Simulation summary

r²SCAN+U run on WCoCa₂O₆ (C2/m) finished: critical temperature for antiferromagnetic order = 23 K, mean-field ordering temperature = 29 K, TCW = -36 K, bandwidth of the spin-wave dispersion = 5.6 meV, maximum magnon velocity v_max = 3.9 km s⁻¹, magnon velocity (minimum) = 3.1 km s⁻¹